[r2SCAN+rVV10] hydroxylated monoclinic HfO2(-111), with 2.3 terminal OH, 2.3 bridging OH and 2.3 H2O per nm², surface Hf atom (bonded to 6 O, and to Cl of the adsorbate; 2.0 Å below the adsorbate-free surface's top heavy atom) beside intact adsorbed SiMe3Cl, coverage 0.76 per nm²: shortest bond length Hf-O = 2.01 Å, longest bond length Hf-O = 2.19 Å, bond length Hf-Cl (to the adsorbate) = 3.06 Å